| Crystal | Symmetry | Theory | Density of states within about 0.2 eV of the Fermi energy [states/eV per atom] |
|---|---|---|---|
| Na2N2F | C2/m, #12 | LDA | 0.351 |